Calculated properties

Formula  Space group  Theory  Total magnetic moment per atom [μ_B/atom]
tetragonal Sc3Ge6N11  P4bm, #100  r2SCAN+rVV10  0.00
tetragonal CaCu9Ga4  I4/mcm, #140  DFT-r2SCAN  0.00
Sc2TeI2  R-3m  r2SCAN+D4  0.00
triclinic Gd3CuO6  P-1, #2  r2SCAN+U+rVV10  0.00
tetragonal ScTaGe  P4/nmm, #129  DFT-PBEsol  0.00
rhombohedral ordered Hf0.2Zr0.8N  R-3m, #166  DFT-r2SCAN  0.00
hexagonal LaNiSb  P63/mmc, #194  DFT-r2SCAN  0.00
Nb7Co6 mu phase  -  DFT-r2SCAN  0.00